Simulation summary

In₂AlP₃ [#156] by r²SCAN → a-axis lattice constant 4.069 Å, lattice parameter c 9.990 Å
CoCuO4 [Cmmm] by GGA-PBEsol → a-axis lattice constant 6.042 Å, lattice constant b 6.194 Å, lattice parameter c 2.904 Å, density 5.699 g/cc, average nearest-neighbor distance 1.831 Å, minimum atomic pair distance r_min 1.792 Å
Pd₄S [#114], phosphorus replacing sulfur, site fraction 1/8 by r²SCAN → a-axis lattice constant 5.147 Å, lattice parameter c 5.613 Å, doped-site bond distance d_avg, averaged over the 8 nearest neighbours 2.381 Å, change in average atomic volume -0.147 %
WMo₂ [#69] by GGA-PBEsol → a-axis lattice constant 3.139 Å, lattice constant b 4.439 Å, lattice parameter c 13.34 Å, density 13.43 g/cc, average nearest-neighbor distance 2.715 Å, minimum atomic pair distance r_min 2.714 Å